Computed values

[DFT (PBEsol)] Ba-Mg-Pd-In compound Ba₂MgPd₄In₃ [P-4m2, tetragonal], neutral vacant Pd site (site 1 of 3), 30-atom supercell, referenced to the pure elements: ΔE_f = 0.94 eV
[PET-OMat-S (machine-learned potential)] palladium nickel boride PdNi₃B₂ [Fmm2, orthorhombic], (110) slab, t_film = 3.7 Å (remark: doubtful: the cells may differ in a second way, such as a distortion that only some of them made, so their differences needn't come from the stated change): surface formation energy = 1.62 J/m2
[hybrid DFT (HSE06)] U-Bi compound U₃Bi₄ [I-43d, cubic]: electronic density of states near the Fermi level (within about 0.4 eV) = 0.657 states/eV per atom, spin polarization near the Fermi level = 24.29 %, max. atomic spin moment m_s = 2.632 μB [observed: ordered moment 2.31 μB (Th3P4 type, for U, U5-6 sites, net moment along [001])]
[BLYP] silicon ditelluride, Sn on the Si site in a sheet, substitution level 1/8 (remark: doubtful: it includes the strain energy of another functional's geometry): substitution energy = -0.10 eV